According to r²SCAN, manganese in an interstitial position (Mn<sub>i</sub>) in diamond (C) (charge +1) (remark: rough, as a distortion around the defect is nearly unstable) has a smallest eigenvalue of the on-site force-constant matrix of Mn of 57.7 eV/Å², a Mn self-force constant in the principal direction of intermediate stiffness of 62.0 eV/Å² and a largest eigenvalue of the on-site force-constant matrix of Mn of 62.0 eV/Å².